Computed values

Calculations on diffusion of Cl along the fcc Ag Σ5 (310)[001] symmetric tilt GB with RPBE (remark: the same calculation in r2SCAN missed its lab check) yield a segregation energy from the energetically most favorable site in bulk silver (negative if exothermic) of -0.63 eV.